Computed values

ZrGe (Cmcm) by DFT-PBE -> DOS near E_F (about ±0.2 eV) 0.357 states/eV per atom
GaAlBN3 (P3m1) by DFT-PBE -> mean atomic volume 9 Å3/atom
Au2Ni3In2 (Cm) by DFT-r2SCAN (remark: doubtful: it includes the strain energy of another functional's geometry) -> heat of formation 0.0 eV/atom
AlWCo4 (F-43m) by DFT-PBE -> calculated E_gap 0.0 eV
YTaO4 (P-4m2) by DFT-PBE -> lowest q = 0 optical phonon frequency ν_opt (minus sign if imaginary) -178.1 cm^-1
TiNb3Mo2C3 (P3m1) by DFT-PBE -> DOS near E_F (about ±0.2 eV) 0.544 states/eV per atom
NaTlIn2C2 (P-6m2) by DFT-PBE -> lowest q = 0 optical phonon frequency ν_opt (minus sign if imaginary) 27.37 cm^-1
wurtzite GaN (P63mc), +3% biaxial strain in the (0001) plane, other dimensions held by GW (G0W0@PBE) -> calculated E_gap 2.5 eV; vs expt.: unstrained GaN (hexagonal, P63mc): band gap = 3.45 eV
Pr2MnPd7P3 (I-4m2) by DFT-PBE -> heat of formation -0.8 eV/atom
NaClF2 (R-3m) by PBE+SOC -> heat of formation -1.6 eV/atom
TaVSi4 (C222) by DFT-r2SCAN -> heat of formation -0.4 eV/atom
Sc2Bi2Se3 (R-3m) by PBE+D3(BJ) -> length of lattice vector a 3.690 angstrom, cell length c 46.38 angstrom, density 6.785 g/cm^3, mean nearest-neighbor separation 2.766 angstrom
YNbFe4 (F-43m) by DFT-PBE -> net magnetization 1.0 μ_B/atom
Bi2S3, 2D sheet, +1% biaxial strain in its plane by DFT-r2SCAN -> calculated E_gap 1.8 eV
Sc5Al2As7 (C2/m) by DFT-PBE -> mean atomic volume 20 Å3/atom
TiSiO4 (C2) by DFT-PBEsol -> calculated E_gap 3.9 eV
CuAu-ordered Ga2SbAs, +1.12% shear strain between [110] and [001] by PET-MAD-S 1.6 (machine-learned potential) -> strain energy E_s 0.419 meV per atom, shear stress 0.486 GPa
CoIr2Si6 (I4/mmm) by PET-OMat-S (machine-learned potential) -> Hill-averaged shear modulus G_H 36.94 GPa, VRH Young's modulus 103.0 GPa, C11 220.6 GPa, C12 99.13 GPa, C13 159.8 GPa, C33 215.3 GPa
Nb4AlCN4 (R3m), at 7.5 GPa by DFT-r2SCAN -> DOS near E_F (about ±0.2 eV) 0.257 states/eV per atom
Mg2SSe (P3m1), +2% uniaxial strain along [0001] by SevenNet-l3i5+D3(BJ) (machine-learned potential) -> strain energy E_s 1.709 meV per atom, axial stress under uniaxial loading (tensile positive) 1.178 GPa
Ge7C (P3m1), -1.6% biaxial strain in the (0001) plane by GFN1-xTB (tight binding) -> mean atomic volume 21 Å3/atom
Fe3PtB4 (Imm2) by DFT-r2SCAN -> DOS near E_F (about ±0.2 eV) 0.413 states/eV per atom, spin polarization P close to the Fermi level -21.63 %, maximum local spin moment 2.361 μB
SnGeTe2 (P4/mmm), +3% biaxial strain in the (001) plane by vdW-DF2 -> mean atomic volume 37 Å3/atom
Li8SnO6 (R-3) by WC -> calculated E_gap 4.0 eV